| crystal | symmetry | theory | mean-field Curie temperature by the fit to orders [K] |
|---|---|---|---|
| NaCr5Se8 | C2/m | r2SCAN fit to orders, mean field | 245 |
| manganese(III) fluoride (MnF3) | P6/m, hexagonal | r2SCAN+U fit to orders, mean field | 264 |